First-principles data

ωB97X-D3(BJ) run on the gas-phase protolysis SiH2Cl2 + H2O2 → SiHCl2OOH + H2 finished: r(Si–O) for the bond formed in the first product = 1.66 Å, BO_Mayer(Si–O) of the new bond in product 1 = 1.22, net atomic charge of Si in the first product by Hirshfeld partitioning = 0.39 e, d(H–H) of the new bond in the second product = 0.76 Å, MBO of the newly formed H–H bond in the second product = 1.00
B3LYP-D4/C-PCM run on TS3 for Si–O cleavage by H2SO4 in the SiO2 cluster model Si(OSiH3)2F-OSiH3 in aqueous solution, 3 further explicit waters, etchant at 1 mol/L, its parts already together, associative path; at this point: Si-O breaks finished: Si–O(leaving group) distance = 2.153 Å, absolute value of the imaginary frequency = 70 cm^-1
B3LYP-D4/C-PCM run on intermediate in the aqueous cleavage of the Si-O bond of Si(OSiH3)3-OH (a cluster model of SiO2) by H3PO4 with H3O⁺, 3 further explicit waters, etchant at 1 mol/L, its parts already together, associative path; at this point: adduct finished: Si–O(leaving group) distance = 1.982 Å
B3LYP-D4/C-PCM run on second transition state in the aqueous cleavage of the Si-O bond of Si(CH3)-O at a corner of the cage Si4O6, whose other corners bear H (a cluster model of a low-k organosilicate) by F⁻, 3 further explicit waters, etchant at 1 mol/L, associative path; at this point: Si-O breaks finished: Si–O(leaving group) distance = 2.215 Å, absolute value of the imaginary frequency = 152 cm^-1
B3LYP-D4/C-PCM run on second intermediate in the aqueous cleavage of the Si-O bond of Si(OH)3-OSiH3 (a cluster model of SiO2) by HF with H3O⁺, 3 further explicit waters, etchant at 1 mol/L, its parts already together, associative path; at this point: adduct finished: Si–O(leaving group) distance = 1.942 Å, new-bond length d(Si–F) = 1.669 Å, angle subtended at the central atom by the added group and the leaving group = 179 degrees
B3LYP-D4/C-PCM run on the first intermediate in the aqueous cleavage of the Si-O bond of SiF3-OB(OH)3⁻ (a cluster model of borosilicate glass) by HF, 3 further explicit waters, etchant at 1 mol/L, associative path; at this point: adduct finished: Si–O(leaving group) distance = 1.623 Å
B3LYP-D4/C-PCM run on second intermediate in the aqueous cleavage of the Si-O bond of Si(CH3)(OH)2-OSiH3 (a cluster model of a low-k organosilicate) by H2F3⁻, 3 further explicit waters, etchant at 1 mol/L, associative path; at this point: adduct finished: Si–O(leaving group) distance = 1.674 Å, new-bond length d(Si–F) = 1.748 Å, angle subtended at the central atom by the added group and the leaving group = 91 degrees
B3LYP-D4/C-PCM run on second intermediate in the aqueous cleavage of the Si-O bond of Si(OSiH3)F2-OSiH3 (a cluster model of SiO2) by HO2⁻ (keeping its O-O bond), 3 further explicit waters, etchant at 1 mol/L, associative path; at this point: adduct finished: Si–O(leaving group) distance = 1.737 Å
B3LYP-D4/C-PCM run on third transition state in the aqueous cleavage of the Si-O bond of SiF3-OPO(OH)2 (a cluster model of phosphosilicate glass) by acid hydrolysis with H3O⁺, 3 further explicit waters, etchant at 1 mol/L, associative path; at this point: Si-O breaks and H transfer finished: Si–O(leaving group) distance = 2.243 Å, absolute value of the imaginary frequency = 125 cm^-1
B3LYP-D4/C-PCM run on fourth transition state in the aqueous cleavage of the Si-O bond of Si(OH)2F-OSiH3 (a cluster model of SiO2) by NH3, 3 further explicit waters, etchant at 1 mol/L, associative path; at this point: Si-O breaks finished: Si–O(leaving group) distance = 2.253 Å, absolute value of the imaginary frequency = 87 cm^-1
B3LYP-D4/C-PCM run on the second transition state in the aqueous cleavage of the Si-O bond of Si(OH)F2-OSiH3 (a cluster model of SiO2) by water (helped by NH4⁺), 3 further explicit waters, etchant at 1 mol/L, associative path; at this point: H transfer finished: Si–O(leaving group) distance = 1.654 Å, absolute value of the imaginary frequency = 386 cm^-1
B3LYP-D4/C-PCM run on the first transition state in the aqueous cleavage of the Si-O bond of Si(OH)3-OSiH3 (a cluster model of SiO2) by H2PO4⁻, 3 further explicit waters, etchant at 1 mol/L, associative path; at this point: Si-O forms finished: Si–O(leaving group) distance = 1.683 Å, absolute value of the imaginary frequency = 123 cm^-1, r(Si–O, forming) = 2.213 Å, ∠(incoming group···central atom–leaving group) = 175 degrees
ωB97X-D3(BJ) run on product complex of the gas-phase ligand exchange Ir(acac)(cod) + Si2H6 → IrH(cod) + CH3C(O)CHC(CH3)OSiH2SiH3, singlet; acac: acetylacetonate, cod: 1,5-cyclooctadiene finished: Si–O distance (bond formed in the reaction) = 1.73 Å, Si-O Mayer bond order (bond formed by the reaction) = 0.83
B3LYP-D4/C-PCM run on the first intermediate in the aqueous cleavage of the Si-O bond of Si(OH)3-OSiH3 (a cluster model of SiO2) by NH2OH (by its O), 3 further explicit waters, etchant at 1 mol/L, associative path; at this point: adduct finished: Si–O(leaving group) distance = 1.723 Å
B3LYP-D4/C-PCM run on first transition state in the aqueous cleavage of the Si-O bond of Si(OH)3-OAl(OH)3⁻ (a cluster model of a silicate of Al) by HF2⁻, 3 further explicit waters, etchant at 1 mol/L, associative path; at this point: Si-F forms (remark: continuum solvation is poor at so high a charge) finished: Si–O(leaving group) distance = 1.620 Å, absolute value of the imaginary frequency = 160 cm^-1, r(Si–F, forming) = 2.085 Å, ∠(incoming group···central atom–leaving group) = 87 degrees
B3LYP-D4/C-PCM run on first transition state in the aqueous cleavage of the Si-O bond of Si(OH)3-OZr(OH)3 (a cluster model of a silicate of Zr) by OH⁻, 3 further explicit waters, etchant at 1 mol/L, associative path; at this point: Si-O forms finished: Si–O(leaving group) distance = 1.677 Å, absolute value of the imaginary frequency = 187 cm^-1, r(Si–O, forming) = 2.273 Å, ∠(incoming group···central atom–leaving group) = 80 degrees
B3LYP-D4/C-PCM run on the second transition state in the aqueous cleavage of the Si-O bond of Si(OH)2F-OSiH3 (a cluster model of SiO2) by HF with H3PO4, 3 further explicit waters, etchant at 1 mol/L, its parts already together, associative path; at this point: H transfer finished: Si–O(leaving group) distance = 1.835 Å, absolute value of the imaginary frequency = 462 cm^-1
B3LYP-D4/C-PCM run on first intermediate in the aqueous cleavage of the Si-O bond of Si(OH)2-O in the ring Si(OH)2O(Si(OH)2O)2 (a cluster model of strained SiO2) by acid hydrolysis with H3O⁺, 3 further explicit waters, etchant at 1 mol/L, associative path; at this point: adduct finished: Si–O(leaving group) distance = 1.660 Å
B3LYP-D4/C-PCM run on TS3 for Si–O cleavage by HF in the SiO2 cluster model Si(OSiH3)3-OSiH3 in aqueous solution, 3 further explicit waters, etchant at 1 mol/L, associative path; at this point: Si-O breaks finished: Si–O(leaving group) distance = 2.247 Å, absolute value of the imaginary frequency = 105 cm^-1
B3LYP-D4/C-PCM run on second intermediate in the aqueous cleavage of the Si-O bond of SiF3-OSiH3 (a cluster model of SiO2) by water (helped by HF), 3 further explicit waters, etchant at 1 mol/L, associative path; at this point: adduct finished: Si–O(leaving group) distance = 1.673 Å
B3LYP-D4/C-PCM run on fourth transition state in the aqueous cleavage of the Si-O bond of SiF3-OSi(OH)3 (a cluster model of SiO2) by F⁻, 3 further explicit waters, etchant at 1 mol/L, associative path; at this point: Si-O breaks finished: Si–O(leaving group) distance = 2.555 Å, absolute value of the imaginary frequency = 32 cm^-1
B3LYP-D4/C-PCM run on first intermediate in the aqueous cleavage of the Si-O bond of Si(C3H7)(OH)2-OSiH3 (a cluster model of a low-k film or a silane's monolayer) by HF with H3O⁺, 3 further explicit waters, etchant at 1 mol/L, its parts already together, associative path; at this point: adduct finished: Si–O(leaving group) distance = 1.653 Å, new-bond length d(Si–F) = 1.709 Å, angle subtended at the central atom by the added group and the leaving group = 94 degrees
B3LYP-D4/C-PCM run on the second transition state in the aqueous cleavage of the Si-O bond of SiF3-OSi(OH)3 (a cluster model of SiO2) by HF, 3 further explicit waters, etchant at 1 mol/L, associative path; at this point: Si-O forms and H transfer finished: Si–O(leaving group) distance = 1.712 Å, absolute value of the imaginary frequency = 54 cm^-1, r(Si–O, forming) = 2.644 Å, ∠(incoming group···central atom–leaving group) = 77 degrees
B3LYP-D4/C-PCM run on Si(CH3)3–OH in aqueous solution, before any attack on the bond shown by the dash finished: Si–O(leaving group) distance = 1.684 Å
B3LYP-D4/C-PCM run on third intermediate in the aqueous cleavage of the Si-O bond of Si(OPO(OH)2)(OSiH3)2-OSiH3 (a cluster model of SiO2) by H3PO4, 3 further explicit waters, etchant at 1 mol/L, associative path; at this point: adduct finished: Si–O(leaving group) distance = 1.906 Å
B3LYP-D4/C-PCM run on first intermediate in the aqueous cleavage of the Si-O bond of Si(OSiH3)(OH)2-OSiH3 (a cluster model of SiO2) by HF2⁻ with NH4⁺, 3 further explicit waters, etchant at 1 mol/L, its parts already together, associative path; at this point: adduct finished: Si–O(leaving group) distance = 1.662 Å, new-bond length d(Si–F) = 1.800 Å, angle subtended at the central atom by the added group and the leaving group = 89 degrees
B3LYP-D4/C-PCM run on first transition state in the aqueous cleavage of the Si-O bond of SiH3-OH by F⁻, 3 further explicit waters, etchant at 1 mol/L, associative path; at this point: Si-F forms finished: Si–O(leaving group) distance = 1.669 Å, absolute value of the imaginary frequency = 90 cm^-1, r(Si–F, forming) = 2.220 Å, ∠(incoming group···central atom–leaving group) = 85 degrees
B3LYP-D4/C-PCM run on third intermediate in the aqueous cleavage of the Si-O bond of Si(OH)3-OAl(OH)3⁻ (a cluster model of a silicate of Al) by HF with H3O⁺, 3 further explicit waters, etchant at 1 mol/L, its parts already together, associative path; at this point: adduct finished: Si–O(leaving group) distance = 1.826 Å, new-bond length d(Si–F) = 1.698 Å, angle subtended at the central atom by the added group and the leaving group = 174 degrees
B3LYP-D4/C-PCM run on the second intermediate in the aqueous cleavage of the Si-O bond of Si(OH)3-OAl(OH)2(H2O) (a cluster model of a silicate of Al) by HF, 3 further explicit waters, etchant at 1 mol/L, associative path; at this point: adduct finished: Si–O(leaving group) distance = 1.610 Å, new-bond length d(Si–F) = 1.727 Å, angle subtended at the central atom by the added group and the leaving group = 96 degrees
B3LYP-D4/C-PCM run on TS1 structure on the aqueous-phase pathway for Si–O scission of Si(OH)3-OSi(OH)3 (a molecular model of SiO2) by the OH⁻ anion, no further explicit waters, etchant at 1 mol/L, associative path; at this point: Si-O forms and H transfer finished: Si–O(leaving group) distance = 1.658 Å, absolute value of the imaginary frequency = 326 cm^-1, r(Si–O, forming) = 2.026 Å, ∠(incoming group···central atom–leaving group) = 88 degrees
B3LYP-D4/C-PCM run on fourth transition state in the aqueous cleavage of the Si-O bond of SiF3-OSi(OH)3 (a cluster model of SiO2) by water (helped by HF), 3 further explicit waters, etchant at 1 mol/L, associative path; at this point: Si-O breaks finished: Si–O(leaving group) distance = 2.195 Å, absolute value of the imaginary frequency = 116 cm^-1
B3LYP-D4/C-PCM run on second intermediate in the aqueous cleavage of the Si-O bond of Si(OSiH3)2(OH)-OSiH3 (a cluster model of SiO2) by H2O2 (keeping its O-O bond), 3 further explicit waters, etchant at 1 mol/L, associative path; at this point: adduct finished: Si–O(leaving group) distance = 1.949 Å